Crystal & Space group & System & Method & Remark & Result & measured \\
\hline
ScCuF$_6$ & No. 166 & - & MS-PBEl & doubtful & hole effective mass (harmonic mean over directions) 1.388 m₀ & - \\
Mg$_2$HgSe$_2$Te & No. 8 & - & PBEsol & doubtful & hole effective mass (harmonic mean over directions) 0.286 m₀ & - \\
K$_2$Na$_2$PoSe & No. 129 & - & TASK & doubtful & hole effective mass (harmonic mean over directions) 0.971 m₀ & - \\
PbS & No. 63 & - & rev-vdW-DF2 & - & hole effective mass (harmonic mean over directions) 0.206 m₀ & PbS (halite, Fm-3m): hole mass = 0.1 m_e (density-of-states) \\
ordered GeS$_{0.25}$Se$_{0.25}$Te$_{0.5}$ & R3m, #160 & R3m ordered phase, 30% dissimilar pairs & r2SCAN & - & hole effective mass (harmonic mean over directions) 0.386 m₀; energy measured from that of the R3m ordering with an unlike-pair fraction of 20% -1.112 meV per atom & - \\
MgHgSeTe & Pmm2 & - & PBEsol & - & hole effective mass (harmonic mean over directions) 0.148 m₀ & - \\
Na$_2$BeSnP$_2$ & No. 156 & - & LDA & - & hole effective mass (harmonic mean over directions) 0.291 m₀ & - \\
Ba$_3$As$_2$N & No. 189 & - & r2SCAN & doubtful & hole effective mass (harmonic mean over directions) 2.108 m₀ & - \\
Ca$_2$ZnS$_3$ & No. 164 & - & BLYP & - & hole effective mass (harmonic mean over directions) 0.590 m₀; second-order elastic constant C$_{11}$ 74.13 GPa; second-order elastic constant C$_{12}$ 64.73 GPa; second-order elastic constant C$_{13}$ 33.28 GPa; second-order elastic constant C$_{33}$ 107.4 GPa & - \\
WGeO$_4$ & No. 52 & (001) in-plane biaxial strain of -1% & r2SCAN & - & hole effective mass (harmonic mean over directions) 3.277 m₀; E$_{strain}$ 1.835 meV per atom; mean biaxial stress (tension positive) -1.989 GPa & - \\
C6H10F6N2Si & P2/c & - & LDA & - & hole effective mass (harmonic mean over directions) 4.297 m₀ & - \\
C$_6$H$_{18}$Cl$_4$P$_2$Si & No. 14 & at p = 2 GPa & r2SCAN+D3(BJ) & doubtful & hole effective mass (harmonic mean over directions) 2.202 m₀ & - \\